We ran r2SCAN0 on Sr3HfTi2O9 (P4/mmm) (at 8 GPa) and found that its calculated band gap is 4.42 eV.
We ran LDA on ordered Zr$_{0.5}$Ti$_{0.5}$Si (Pmn2$_1$) (biaxial ε$_∥$ = +1.2%, (001) plane) and found that its calculated band gap is 0.00 eV.
When FeNiBP (Pm) is calculated with r²SCAN, the calculated band gap is 0.00 eV.
When TaRuIrCo (Pmmm) (uniaxial [100] strain of -0.8%) is calculated with MS2, the calculated band gap is 0.00 eV.
When Ru$_2$PtNi (P$\bar{6}$m2) is calculated with LDA, the calculated band gap is 0.00 eV.
When an atomically thin sheet of HfVSe$_4$ (ε$_{biax}$ = +1% in plane) is calculated with HSE, the calculated band gap is 0.00 eV.
We ran r2SCANh on alpha2-Ti$_3$Ga and found that its calculated band gap is 0.00 eV.
When MoSeTe (P-3m1) (+1% biaxial strain in the (0001) plane) is calculated with GW (G0W0@PBE) (remark: doubtful), the calculated band gap is 0.71 eV.